Calculated properties

Within GGA-PBEsol, Cr4AgZnTe8 (space group F-43m) is found to have a bulk modulus of 61 GPa. Within MGGAC, ZrIr6Al (space group P4/mmm) (uniaxially strained by -2% along [001]) is found to have a mean density of states in a window of roughly ±0.2 eV centred on EF of 0.719 states/eV per atom.